Calculated properties

With DFT-r2SCAN, we obtain for an In atom (neighbours O at 2.08, 2.16, 2.17, 2.20, 2.25 and 2.32 Å; nearest metal Ga at 2.97 Å; 4.4 Å from the defect) at an O vacancy holding two H (charge +1; as two H on metals; the missing O was bonded to 2 In, 1 Ga and 1 Zn; nearest metals Ga at 2.1 Å, In at 2.2 Å, Zn at 2.3 Å, In at 2.5 Å and Zn at 3.2 Å) in glassy InGaZnO4 (remark: a learned potential made the glass; the structure isn't a minimum in HSE06; this form is never the stable one in HSE06) a Ns↑ − Ns↓ in the atom's PAW sphere of -0.002 electrons, an on-site p spin magnetisation within the PAW radius of 0.003 electrons and a nd↑ − nd↓ in the atom's PAW sphere of 0.005 electrons.